Simulation summary

At the DFT (r2SCAN) level, an isolated 2.88 nm thick (101) slab of Al₃Ti (#139) (D022 structure, 33 atomic layers, both faces Al-terminated and cut 0.87 Å above the next Al layer) (remark: not checked against measurements) shows an excess energy over the bulk crystal (0 K, surplus atoms referred to Al metal) of 0.111 eV/atom and an excess energy per nominal surface area (0 K, surplus atoms referred to Al metal) of 1.65 J/m². According to RPBE on rescaled r2SCAN geometries, a free-standing wire, 0.98 nm across and running along [21̄1̄0], of Pd₂Al₃ (#164) (20 atoms per repeat, as Al12Pd8) (remark: not checked against measurements) has an excess energy over the bulk crystal (0 K) of 0.617 eV/atom and an excess energy per nominal surface area (0 K) of 1.48 J/m². At the RPBE on rescaled r2SCAN geometries level, an isolated 1.78 nm thick (111) slab of OsSi (#221) (21 atomic layers, both faces Si-terminated) (remark: not checked against measurements) shows an excess energy over the bulk crystal (0 K, surplus atoms referred to diamond Si) of 0.111 eV/atom and an excess energy per nominal surface area (0 K, surplus atoms referred to diamond Si) of 1.23 J/m². According to RPBE on rescaled r2SCAN geometries, a free-standing wire, 1.07 nm across and running along [0001], of Ti (#194) (24 atoms per repeat) (remark: not checked against measurements) has an excess energy over the bulk crystal (0 K) of 0.760 eV/atom and an excess energy per nominal surface area (0 K) of 1.84 J/m². At the RPBE on rescaled r2SCAN geometries level, a free-standing 1.85 nm thick (111) film of ScAl (Pm-3m) (19 atomic layers, both faces Al-terminated) (remark: not checked against measurements) shows an excess energy over the bulk crystal (0 K, surplus atoms referred to Al metal) of 0.178 eV/atom and an excess energy per nominal surface area (0 K, surplus atoms referred to Al metal) of 1.34 J/m². According to DFT (r2SCAN), an isolated 0.71 nm thick (001) slab of TiSi₂ (#63) (4 atomic layers) (remark: not checked against measurements) has an excess energy over the bulk crystal (0 K) of 0.426 eV/atom and an excess energy per nominal surface area (0 K) of 1.72 J/m². According to RPBE on rescaled r2SCAN geometries, a free-standing 0.45 nm diameter [110] nanowire of OsAl (Pm-3m) (5 atoms per repeat, as Al3Os2) (remark: not checked against measurements; partly reconstructed from the ideal cut) has an excess energy over the bulk crystal (0 K, surplus atoms referred to Al metal) of 1.516 eV/atom and an excess energy per nominal surface area (0 K, surplus atoms referred to Al metal) of 1.98 J/m². At the DFT (r2SCAN) level, an isolated 0.84 nm thick (100) slab of Cu₃Al (#59) (with the a axis shorter than b, 4 atomic layers) (remark: not checked against measurements) shows an excess energy over the bulk crystal (0 K) of 0.266 eV/atom and an excess energy per nominal surface area (0 K) of 1.49 J/m².